Task: estimate the r²SCAN on HSE06 geometries result for an interstitial silver atom in alpha-quartz silica (P3$_2$21, #154) (charge 0, spin 1/2, about C2 symmetry, nucleus: O with 2 Si at 1.62 Å, 4.57 Å from the atom with the most spin, mean of 2 alike) (remark: this charge is never the stable one; in a test radical the isotropic part was over 25% off the all-electron value).
Answer: isotropic ¹⁷O HFCC -5.87 MHz and anisotropic ¹⁷O hyperfine coupling constant b (A∥ = a + 2b) -1.11 MHz

Q: What does HSE06 on r²SCAN geometries give for an O atom (neighbours Ga at 1.86 Å (which has 4 O), In at 2.18 Å (4 O), In at 2.19 Å (5 O), Zn at 2.22 Å (4 O); 2.68 Å from the defect) at an O vacancy holding one H (charge +1; as H on metal; the missing O was bonded to 2 Ga and 1 Zn; nearest metals Ga at 1.8 Å, Zn at 1.9 Å, Ga at 2.6 Å, Ga at 2.7 Å and Ga at 3.7 Å) in non-crystalline In–Ga–Zn oxide with [In]:[Ga]:[Zn] = 2:1:1 (remark: such values missed their lab check; a learned potential made the glass)?
A: The ¹⁷O quadrupole coupling C_Q (eQV_zz/h) is 3.58 MHz and the η$_Q$ is 0.66.

Q: What does B3LYP-D4/C-PCM with no outer waters give for the [In(C$_4$H$_{13}$N$_3$)(H$_2$O)$_3$]³⁺ complex in water (distorted octahedral, singlet, ligand bound by 3 amine N; ligand, in any protonation state: diethylenetriamine)?
A: The shortest bond length from In to the ligand's amine N is 2.248 Å, the longest bond length from In to the ligand's amine N is 2.282 Å, the min. In–water bond length is 2.224 angstrom and the largest In–O$_w$ bond distance is 2.262 angstrom.

Task: estimate the harmonic transition-state theory on RPBE//rev-vdW-DF2 result for the reaction SiH3SiHSiH3* → SiH3SiH* + SiH3* on Si-terminated TaSi2(10-12) (remark: the saddle has no imaginary mode on a rigid slab; the saddle is mainly another motion than the bond's breaking; further bonds break past the saddle).
Answer: base-10 logarithm of the per-site reverse rate constant in s⁻¹ at 300 °C and unit coverages 5.9

Task: estimate the CCSD(T)//PBE0-D3(BJ) result for the gas-phase reaction BMe2(hmds) → BMe2 + hmds (hmds: bis(trimethylsilyl)amido) (remark: not checked against measurements).
Answer: bond dissociation enthalpy at 298 K 539.2 kJ/mol

Task: estimate the transition-state theory with Eckart tunneling on ωB97M-V//ωB97X-D3(BJ) result for the gas-phase reaction Al(CH3CH(CH3)O)(CH3)2 + SiH(NH2)3 → AlH(CH3CH(CH3)O)(CH3) + Si(CH3)(NH2)3 (second reactant: a molecular model of a hydride on nitride; surface modeled: silicon nitride) (remark: not checked against measurements; the pair has a much lower bound form, so the molecule may stay on the site instead; another of the model's groups binds in the highest saddle, which may lie too low).
Answer: log10 P$_{rxn}$ (per collision, T = 100 °C, high-pressure limit) -14.6, log10 P$_{rxn}$ (per collision, T = 200 °C, high-pressure limit) -13.3, log10 P$_{rxn}$ (per collision, T = 300 °C, high-pressure limit) -12.5 and log10 P$_{rxn}$ (per collision, T = 400 °C, high-pressure limit) -11.9

Task: estimate the r²SCAN+rVV10 + spin-orbit coupling result for substitutional Y on the Se site in freestanding 1T-PtSe$_2$ monolayer (remark: the same atoms are lower as another defect; such values missed their lab check).
Answer: charge-state transition level (+1/0) referenced to the VBM 0.13 eV, charge-state transition level (+1/0) under the CBM 1.26 eV, charge-state transition energy E(+1/0) on the absolute vacuum scale -5.62 eV, charge-state transition level (0/-1) referenced to the VBM 0.66 eV, charge-state transition level (0/-1) under the CBM 0.74 eV and charge-state transition energy E(0/-1) on the absolute vacuum scale -5.09 eV

Q: What does LDA give for polar orthorhombic (Pca21) ZrO2 with Ti on 6.25% of the cation sites ((001) film at -2% biaxial strain, one quasi-random Zr30Ti2O64 cell, uniform polarization reversal through the tetragonal structure) (remark: the same calculation in r2SCAN+rVV10 missed its lab check; real films switch at far lower fields)?
A: The ideal coercive field from the steepest point of the switching energy profile, forward is 10.4 MV/cm and the intrinsic coercive field from the maximum slope of the switching path, backward is 11.3 MV/cm.

Task: estimate the harmonic transition-state theory on RPBE//rev-vdW-DF2 result for the loss of one I atom from adsorbed TiI$_2$ to the N/Ti-terminated TiN(100) surface, leaving TiI* and I* (remark: the saddle has no imaginary mode on a rigid slab).
Answer: log10 k$_{fwd}$ (s⁻¹) at 200 °C -1.9, log10 k$_{fwd}$ (s⁻¹) at 300 °C 0.6, log10 k$_{fwd}$ (s⁻¹) at 400 °C 2.3 and base-10 logarithm of the per-site reverse rate constant in s⁻¹ at 300 °C and unit coverages 8.8

Q: What does r²SCAN+rVV10 give for tetragonal (P42/nmc) HfO2 with Ti on 12.5% of the cation sites (clamped to the polar phase's (001) plane at +2% biaxial strain, in its own lowest orientation, one quasi-random Hf28Ti4O64 cell) (remark: the tetragonal cell is distorted, and is tetragonal only on average)?
A: The ρ is 9.581 g/cm³ and the effective IR-active phonon frequency is 242 cm^-1.

Task: estimate the r2SCAN result for lead (Fm-3m, #225) (remark: not checked against measurements; the lattice has imaginary phonons at 295 K in one or more functionals).
Answer: ballistic conductance per unit area across the (001) plane 0.963 ×10¹⁵ S/m², ballistic conductance per unit area across the (110) plane 0.871 ×10¹⁵ S/m², ballistic conductance per unit area across the (111) plane 0.919 ×10¹⁵ S/m² and orientation-averaged ballistic conductance per unit area 0.918 ×10¹⁵ S/m²

Task: estimate the PBE0-D3(BJ)//ωB97X-D3(BJ) result for gaseous Zr(CH2SiMe3)Cl3 (name: trichloro(trimethylsilylmethyl)zirconium) (remark: not checked against measurements).
Answer: vertical IP 9.45 eV, adiabatic ionisation energy to the rearranged cation 8.75 eV, vertical electron affinity (VEA) 0.68 eV, adiabatic electron affinity (AEA) 1.23 eV and vertical detachment energy of the anion 1.84 eV

Q: What does rev-vdW-DF2 give for the reaction CN* → C* + N* on Si-terminated IrSi(011) (axes b < a < c) (remark: not checked against measurements)?
A: The reaction energy with each species adsorbed separately is 2.08 eV.

Task: estimate the HSE06 on r²SCAN geometries result for a Zn atom (bonded to 4 O; to 6 O without the defect; 3.50 Å from the defect) at an O vacancy (charge +2; the missing O was bonded to 2 In, 1 Ga and 1 Zn; nearest metals In at 2.0 Å, Zn at 2.2 Å, Ga at 2.3 Å, In at 2.7 Å and Zn at 3.3 Å) in non-crystalline In–Ga–Zn oxide with [In]:[Ga]:[Zn] = 1:3:6 (remark: such values missed their lab check; a learned potential made the glass; includes a lasting rearrangement of the glass).
Answer: ⁶⁷Zn quadrupolar coupling constant C_Q -21.5 MHz

Task: estimate the HSE06 (relaxed in HSE06) result for F occupying the oxygen site in amorphous 5:1:6 In-Ga-Zn oxide (site-averaged, E$_F$ at the CBM, relative to ½F$_2$ and ½O$_2$) (remark: a learned potential made the glass; not checked against measurements; some sites trap no further electrons).
Answer: E$_f$ (q = +1) -1.26 eV

Q: What does scalar-relativistic Hartree-Fock give for an isolated pair of neutral Cl and Pb atoms (lowest electronic state found, head-on collision, by centre-of-mass energy) (remark: not checked against measurements; lacks spin-orbit coupling, which matters here)?
A: The distance of closest approach at 1 eV is 1.941 angstrom, the distance of closest approach at 3 eV is 1.852 angstrom, the distance of closest approach at 10 eV is 1.671 angstrom, the distance of closest approach at 30 eV is 1.437 angstrom and the distance of closest approach at 100 eV is 1.133 angstrom.

Q: What does rev-vdW-DF2 give for Ta((CH3)3CNH)(NH2) adsorbed on N-terminated ε-TaN(10-11)?
A: The minimum adsorbate–surface Ta–N distance is 2.24 angstrom, the shortest adsorbate-surface Ta-Ta bond length is 2.76 angstrom, the minimum adsorbate–surface N–Ta distance is 2.19 angstrom, the d(Ta–C) in the adsorbate is 2.65 angstrom, the d(Ta–H) in the adsorbate is 2.26 angstrom and the length of the longest C-C bond within the adsorbed species is 1.54 angstrom.

Q: What does r²SCAN + T-matrix and Boltzmann transport give for a gadolinium-for-aluminum substitution in aluminum nitride (neutral, defect concentration 1 × 10²⁰ cm⁻³) (remark: this method missed its lab check)?
A: The average rate of phonon scattering by defects at 2 THz is 12 ns⁻¹, the average rate of phonon scattering by defects at 3 THz is 770 ns⁻¹, the average rate of phonon scattering by defects at 4 THz is 170 ns⁻¹, the average rate of phonon scattering by defects at 6 THz is 83 ns⁻¹, the average rate of phonon scattering by defects at 8 THz is 97 ns⁻¹ and the average rate of phonon scattering by defects at 12 THz is 86 ns⁻¹.

Q: What does PBEsol give for wurtzite Al0.67Sc0.33N with Ca on 8.33% of the cation sites and Si on 8.33% of the cation sites (stress-free, one quasi-random Al24Sc16Si4Ca4N48 cell) (remark: the same calculation in r2SCAN+rVV10 missed its lab check)?
A: The squared thickness-mode coupling factor k_t² is 26.7 %.

Q: What does r²SCAN+rVV10//rev-vdW-DF2 give for CH$_3$CHC_ad → CH$_2$CHC_ad + H_ad on PtSi (011) (Si-terminated, axes b < a < c) (remark: not checked against measurements; the surface itself rearranges)?
A: The reaction energy with each species adsorbed separately is -0.59 eV.

Task: estimate the r2SCAN result for a Zn atom (bonded to 4 O; 2.89 Å from the defect) at interstitial H (charge +1; as a hydroxyl; nearest metals Zn at 2.3 Å, Zn at 2.4 Å, Zn at 2.4 Å, Zn at 2.5 Å and Zn at 2.9 Å) in amorphous oxide of In and Zn in the atomic ratio 1:5 (remark: such values missed their lab check; a learned potential made the glass; includes a lasting rearrangement of the glass).
Answer: ⁶⁷Zn quadrupolar coupling constant C_Q -14.6 MHz and η$_Q$ 0.53

Task: estimate the HSE06 result for a fluorine-for-arsenic substitution in gallium arsenide (minimum-energy configuration at every charge state).
Answer: formation energy relative to the unstrained crystal at -1.5% hydrostatic volume strain, defect charge 0 -91 meV, formation energy relative to the unstrained crystal at +1.5% hydrostatic volume strain, defect charge 0 80 meV, change in defect formation energy at -2% biaxial strain in the (001) plane, most favorable orientation, charge state 0 -459 meV, change in defect formation energy at +2% biaxial strain in the (001) plane, most favorable orientation, charge state 0 -27 meV, E$_{form}$(ε = -1%) − E$_{form}$(ε = 0), uniaxial σ ∥ [110], q = 0, lowest-energy orientation -133 meV and E$_{form}$(ε = +1%) − E$_{form}$(ε = 0), uniaxial σ ∥ [110], q = 0, lowest-energy orientation -6 meV

Task: estimate the r²SCAN-D4//ωB97X-D3(BJ) result for the gas-phase dissociative electron attachment e⁻ + SnMe3(NC4H8) → SnMe2(NC4H8)⁻ + CH3 (ligand: pyrrolidino) (remark: not checked against measurements).
Answer: E$_{th}$ (thermochemical, 0 K) 0.85 eV

Q: What does r2SCAN give for a niobium-for-silicon substitution in β-silicon nitride (P6$_3$/m, #176) (total magnetic moment 1 μB for q = 0 and 2 μB for q = -1)?
A: The configuration-coordinate difference ΔQ between the q = 0 and q = -1 equilibrium geometries is 1.92 amu^½ Å and the largest atom displacement on changing charge state, 0/-1 is 0.16 angstrom.